a-HfO$_2$ with an OH site density of 6.7 sites/nm², reaction O-H* + Hf(OtBu)4 → O-Hf(OtBu)3* + tBuOH (Hf(OtBu)4 = tetrakis(tert-butoxo)hafnium) at a full inhibitor layer of trimethoxy(propyl)silane (bound by Si(nPr)(OMe)3 + H* → SiC5H13O2* + CH4O; 2.5 per nm²), less one molecule per cell,, cell footprint 1.19 nm², gas pressure set to 10 Pa; transition-state theory on ωB97M-V//r2SCAN+rVV10 (remark: not checked against measurements; one patch of a glass that a learned potential made; with estimated vibrations); log10 of the rate coefficient for desorption of the gaseous product in s⁻¹ at 250 °C 12.3
amorphous Ta2O5 with 4.7 OH per nm², H2 adsorbed on a full inhibitor layer of aniline (bound by aniline + OH* → C6H6N* + H2O; 3.9 per nm²), 1.27 nm² cell, gas at 10 Pa; transition-state theory on HSE06-D3(BJ)//r2SCAN+rVV10 (remark: r2SCAN+rVV10 missed its lab check on layers' densities and losses; one patch of a glass that a learned potential made; the slab has a lower form); log10 of the equilibrium fractional coverage of the molecular (non-dissociated) precursor state at 250 °C, ignoring its reactions -9.0
C14 Laves phase BaMg$_2$, r2SCAN-optimized geometry; LAK + Boltzmann transport with a constant relaxation time (remark: the same calculation in r2SCAN missed its lab check on Hall coefficients for a constant mean free path; so anisotropic that a polycrystal's value can lie far from the mean); 295 K ordinary Hall coeff. (low field, B along a, − for electrons, + for holes) 5.19 ×10⁻¹⁰ m³/C; low-field ordinary R$_H$ (295 K, H ∥ c) 5.27 ×10⁻¹⁰ m³/C; ordinary Hall effect (OHE) coefficient averaged over orientations at 295 K (weak field, negative for electrons) 5.21 ×10⁻¹⁰ m³/C
low-density amorphous structure of InGaZnO$_4$ at 5.24 grams per cubic centimetre, hydroxyl's O at interstitial H (charge -1; with two electrons trapped on metals); DFT-r2SCAN (remark: such values missed their lab check; a learned potential made the glass; some sites may ionize in a larger cell; some sites aren't minima in HSE06; most sites include a lasting rearrangement of the glass; most sites are probably less stable than at charge +1); size of the quadrupole coupling C_Q of ¹⁷O (mean over the 3 sites where it's bonded to 3 In) 5.53 MHz; mean absolute ¹⁷O NQCC (C_Q) for the 6 sites with a first coordination shell of 1 In and 1 Ga 6.16 MHz; mean absolute ¹⁷O NQCC (C_Q) for the 6 sites with a first coordination shell of 1 In and 1 Zn 6.51 MHz; mean absolute ¹⁷O NQCC (C_Q) for the 3 sites with a first coordination shell of 1 In and 2 Zn 5.85 MHz
S substituting for Al at the coincidence interface of Al-terminated θ-CuAl2(001) with O-terminated α-quartz SiO2(0001), substitutional on Al (1.1 Å from the interface plane, one solute per 1.08 nm²), 3:5 commensurate cells, misorientation 15°, SiO$_2$ strains 3.5% and -0.4%; DFT-r2SCAN (remark: not checked against measurements; an idealized interface, with no sites tried inside the SiO2; the partner has distorted); segregation energy E$_{seg}$ (zero: solute substituting in bulk CuAl$_2$, negative: bound) -1.65 eV
Si$_{0.5}$Ge$_{0.5}$(100)-(2×1):H surface (one H on each dimer atom) with 0.8 O per nm² then adsorbed, reaction O(g) → O(surface), lateral cell area of 1.23 nm²; RPBE//r2SCAN+rVV10 (remark: r2SCAN+rVV10 missed its lab check on metals; a rebuilt layer, which a real surface needn't reach; one random arrangement of the alloy); cumulative average reaction energy up to this coverage, starting from zero -5.87 eV
the aqueous oxidation of the Si-Sn bond of Si(OH)3-SnH3 (a cluster model of SiGeSn) by peracetic acid, 3 further explicit waters, etchant at 1 mol/L, multistep oxidation; ωB97M-V/C-PCM//B3LYP-D4 (remark: this method missed its lab check); Δ‡G at 25 °C (greatest increase from the reactants or any preceding local minimum) 73.0 kJ/mol; decadic logarithm of the Eyring–Polanyi rate per bond in s⁻¹ at 25 °C with etchant at 1 mol dm⁻³ 0.0
Cr-substituted wurtzite AlN (16.7% cation-site substitution), fully relaxed, single Al$_{40}$Cr$_8$N$_{48}$ SQS, single domain; r2SCAN+rVV10 (remark: not checked against measurements; the gap is narrow, which makes responses unsure); elastic constant C$_{11}$ 327 GPa; elastic constant C$_{12}$ 190 GPa; elastic constant C$_{13}$ 135 GPa; elastic constant C$_{33}$ 286 GPa; elastic constant C$_{44}$ 108 GPa
bilayer of WSSe (Se-W-S from the bottom) on MoSe2 in AbA AbA stacking, stacking notation starts at the bottom, capitals mark anions, common in-plane lattice imposed on the layers; rev-vdW-DF2 (remark: not checked against measurements); dipole potential step (upper vacuum relative to lower vacuum) -688.9 mV
a-InZnO (In:Zn = 1:3), Zn atom (neighbours O at 1.82, 1.84 and 1.96 Å; nearest metal Zn at 2.68 Å; 2.73 Å from the defect) at an O vacancy (charge +2; the missing O was bonded to 1 In and 3 Zn; nearest metals In at 2.1 Å, Zn at 2.3 Å, Zn at 2.7 Å, Zn at 3.1 Å and Zn at 3.2 Å); LAK on r2SCAN geometries (remark: such values missed their lab check; a learned potential made the glass); ⁶⁷Zn C_Q 56.8 MHz; quadrupolar asymmetry 0.57
HfZrO$_4$ (Cmmm), Co on the Zr site; DFT-HSE06 (remark: a further charge may be stable; this method missed its lab check); highest stable charge state 3 e; lower limit of the stable charge states -2 e
amorphous 10:1:1 indium-gallium-zinc oxide, In atom (bonded to 5 O; 2.95 Å from the defect) at interstitial H (charge -1; as H on metal; nearest metals In at 1.8 Å, In at 2.1 Å, In at 2.9 Å, In at 2.9 Å and In at 3.2 Å); HSE06 on r2SCAN geometries (remark: such values missed their lab check, which had only other elements; a learned potential made the glass; usually not the lowest form at this charge); ¹¹⁵In NMR quadrupolar coupling parameter C_Q 153 MHz
InCl$_3$ adsorbed on OH-terminated amorphous SiO$_2$ (4.1 OH nm⁻²), intact molecule, surface coverage 0.69 nm^-2; HSE06-D3//r2SCAN+rVV10 (remark: the same calculation in r2SCAN+rVV10 missed its lab check; one small patch, and a learned potential made the glass; counts from the monomer, though the vapour can be largely dimers; the surface is metastable, as it has a lower form); adsorption energy E$_{ads}$ (negative = exothermic) -1.46 eV
Si(100)-p(2×2) (clean, buckled dimers), O atom (in ClMoO2; bonded to Mo, and to Si of the surface) of the adsorbed product of the step MoO2Cl2 → MoO2Cl* + Cl*, at a coverage of 0.85/nm²; HSE06 ΔSCF on r2SCAN+rVV10 geometries (remark: not checked against measurements; the product may have lower forms; less sure, as electrons probably drifted into a level that the hole pulls down); O 1s core-level shift with respect to Mo-bound O in gaseous MoO$_2$Cl$_2$ -2.67 eV
SrRu$_2$Ge$_2$ (I4/mmm), r2SCAN-optimized geometry; r2SCAN + spin-orbit coupling + Boltzmann transport with a constant mean free path (remark: the same calculation in r2SCAN missed its lab check; the mean Hall coefficient's sign depends on the scattering that is assumed); Hall carrier density at 295 K from the absolute value of the average Hall coefficient 1.38 ×10²² cm⁻³; Hall mobility per nm of mean free path at 295 K 1.74 cm²/(V s)
Heusler Ni$_2$TaAl, orientation-averaged, single crystal, diffuse surface scattering (p = 0); RPBE + a Boltzmann size-effect model (remark: not checked against measurements; its bulk resistivity comes from a calculation that missed its lab check; the lattice has imaginary phonons at 295 K in one or more functionals); resistivity at 295 K for a film thickness of 5 nm 74.7 uOhm cm; resistivity at 295 K for a film thickness of 10 nm 68.0 uOhm cm; resistivity at 295 K for a film thickness of 20 nm 64.8 uOhm cm; resistivity at 295 K for a film thickness of 50 nm 63.1 uOhm cm
Si dangling bond (backed by two C and one N) with added H near the interface of nitrided SiO2 on 4H-SiC(11-20), distance 0.7 Å from interface 2 into 4H-SiC; DFT-HSE06 (remark: one site in one model); M$_{tot}$ (spin) for charge state 0 0.00 Bohr magnetons
Al(MeCp)I adsorbed on Al/Sc-terminated Al3Sc(111); rev-vdW-DF2 (remark: an adsorbate has partly split); net charge of the adsorbed species by Bader analysis -0.59 e; work function change upon adsorption at one adsorbate per 1.16 nm² -0.61 eV; largest harmonic frequency of the adsorbed species 3149 cm^-1
bare TiN(100), reaction Mo(MeCp)(CO)2(NO) → O* + C8H7MoNO2* (Mo(MeCp)(CO)2(NO) = dicarbonyl(methylcyclopentadienyl)(nitrosyl)molybdenum), 1.16 nm² cell; optB88-vdW//r2SCAN+rVV10 (remark: r2SCAN+rVV10 missed its lab check on barriers); reaction barrier from the adsorbed state 0.47 eV; E$_{TS}$ − E(separated reactants) -2.12 eV
SiO2 on Si(001) (model 3), O atom (bonded to 2 Si at 1.63 to 1.65 Å with an angle of 129°; 1.6 Å from the defect's centre; 0.4 Å into the amorphous SiO2 from the interface) at a regular Si-Si bond with added 2 H (charge 0; 0.6 Å into the Si from the interface) in a stack; DFT-HSE06 (remark: one small model of the interface; atoms move off their sites; a lower structure may be missing); ground-state IAO charge of O -0.92 e
α-quartz GeO2 (P3121), interstitial H, charge 0, spin 1/2, about C1 symmetry, nucleus: Ge with 4 O at 1.73 to 1.75 Å, 3.21 Å from the atom with the most spin; DD-PBE0 on HSE06 geometries (remark: this charge is never the stable one); nuclear quadrupole coupling constant C$_Q$ of ⁷³Ge 15.2 MHz; Voronoi spin population of the atom 0.016 electrons
Mn(OAc) + rearranged OAc⁺ + 2e⁻ channel in the electron ionization of gas-phase Mn(OAc)$_2$; PBE0-D3(BJ)//ωB97X-D3(BJ) (remark: not checked against measurements); thermochemical threshold E$_{th}$(0 K) 12.48 eV
bare Cu(111), ordered monolayer of C6H6O (R-OH → RO* + ½ H2, R = phenyl); optB88-vdW on rev-vdW-DF2 geometries (remark: not checked against measurements; a small difference, which magnifies errors); differential reaction energy per molecule from 3.64 to 4.55 molecules/nm² (negative = favorable) -1.1 eV; differential reaction energy per molecule from 4.55 to 5.21 molecules/nm² (negative = favorable) 0.6 eV
gas-phase ion-pair formation e⁻ + SnMe3(CF3) → SnMe3⁺ + CF3⁻ + e⁻; r2SCAN-D4//ωB97X-D3(BJ) (remark: not checked against measurements); thermochemical threshold E$_{th}$(0 K) 7.68 eV
the product complex of the gas-phase reaction SiCl3(CH2CH2CH3) + Si(O)(OSiH3)3 → SiCl3(CH2CHCH3) + Si(OH)(OSiH3)3, doublet; second reactant: a molecular model of a non-bridging oxygen, which is an Si-O radical; surface modeled: silica; ωB97X-D3(BJ); relative entropy at 298 K and 1 bar (vs. separated reactants) -193.6 J/(mol K); overall charge on the first reactant's atoms by Hirshfeld (stockholder) partitioning 0.27 e; summed atomic spin populations Σρ_spin of the reactant 1 fragment 1.00
polar orthorhombic ZrO$_2$ whose cation sites are 6.25% Gd and 3.12% Ce, with 1.56% of the O sites vacant to compensate, zero stress, single Zr$_{29}$Gd$_2$CeO$_{63}$ SQS, single domain, axis 1 ∥ long axis, axis 3 ∥ P (fluorite reference); DFT-PBEsol (remark: not checked against measurements); elastic constant C$_{11}$ 338 GPa; elastic constant C$_{22}$ 361 GPa; elastic constant C$_{33}$ 357 GPa; elastic constant C$_{23}$ 125 GPa; elastic constant C$_{13}$ 116 GPa; elastic constant C$_{12}$ 141 GPa
Ir(111)-(2×2) with 0.25 ML of O in fcc sites, surface O atom (bonded to Ir, and to C of the adsorbate; 0.8 Å above the adsorbate-free surface's top heavy atom) beside reacted EtCOOH (split into C3H5O (on Ir and O) and OH (on Ir)), at a coverage of 0.98/nm²; r2SCAN+rVV10 (remark: other products may be lower); r(O-Ir) 2.07 Å; bond length between surface O and adsorbate C 1.27 Å
W (110), bare, reaction C5H13O2Si* → C3H7* + C2H6O2Si* at a full inhibitor layer of trimethoxy(propyl)silane (bound by Si(nPr)(OMe)3 → SiC5H13O2* + CH2O* + ½ H2; 2.0 per nm²), lateral cell area: 1.48 nm²; transition-state theory on r2SCAN+rVV10 (remark: this method missed its lab check on layers' densities and losses; an unconfirmed saddle; the product can fall back, so it assumes a further step that takes 1 s; the products may lie far above their lowest places; with estimated vibrations); log10(r$_{net}$ / s⁻¹) per site at 150 °C, competing reactions neglected -13.0; log10(r$_{net}$ / s⁻¹) per site at 250 °C, competing reactions neglected -10.5; log10(r$_{net}$ / s⁻¹) per site at 350 °C, competing reactions neglected -8.8; log10(r$_{net}$ / s⁻¹) per site at 450 °C, competing reactions neglected -7.6
adsorbed NO on a bare β-Ga$_2$O$_3$ (010) surface, intact molecule, surface coverage 0.73 nm^-2; ωB97M-V//r2SCAN+rVV10 (remark: not checked against measurements; the surface is metastable, as it has a lower form; a bond of the surface opens); adsorption energy E$_{ads}$ (negative = exothermic) -0.65 eV
anatase TiO$_2$ co-doped with 1 Gd and 1 Ta on Ti sites per 8 formula units, lowest-energy configuration found, zero stress, space group P1, axes of the ideal anatase cell with a ≤ b; DFT (LDA) (remark: not checked against measurements; includes local shifts around the defects); mean Ti polar displacement ⟨u$_a$⟩ 0.019 Å; average polar displacement of Ti along b 0.010 Å; average Ti polar off-centering along c 0.065 Å
amorphous SiO$_2$ (OH/Si = 1/6, modeled as Si$_{36}$O$_{75}$H$_6$), reaction Si-OH + H2 → Si-H + H2O of one molecule with one Si-OH bond, for a single site chosen for its low-energy transition state, bond length 1.62 Å, the Si under attack bound to 4 O and the departing O to 1 H and 1 Si at 118° to that bond; transition-state theory on r2SCAN+rVV10 (remark: not checked against measurements; the glass is a bond-switching model; no tunnelling or back reaction); log10 prefactor (s⁻¹, incl. ZPE term, 900 °C) 11.2
Y-substituted Al$_{0.75}$Sc$_{0.25}$N in the layered hexagonal phase, kept flat, with Y at 16.7% cation-site occupancy, +2% biaxial strain relative to the wurtzite phase's (0001) plane, one Al$_{28}$Sc$_{12}$Y$_8$N$_{48}$ SQS cell; r2SCAN+rVV10; crystal volume per cation-sublattice site 23.04 Å³; lattice parameter ratio c/a 1.332; average in-plane normal stress, (σ$_1$ + σ$_2$)/2, tension positive -10.2 GPa